With HSE03, we obtain for the (1 0 0) surface plane of tetragonal TaGa2Al (#139) (15.2 Å film) a WF of 4.3 eV.

Calculations on the (11-20) surface of PtPd5 (P-6m2) (8.2 Å film) with PBEsol yield a WF of 5.0 eV.

With PBEsol, we obtain for the (1 0 1) surface plane of tetragonal Ti3Nb2Ru5 (#123) (6.0 Å film) a WF of 4.1 eV.

Calculations on the (100) surface of Ca2Ni2Ga3 (C2/m) (8.9 Å film) with r2SCAN yield a WF of 3.1 eV.